DFT results

With HSE06, we obtain for KRbCl2F12 in R-3 ((11-20) biaxial strain, ε∥ = +2%, ε⊥ = 0) a calculated band gap of 4.7 eV.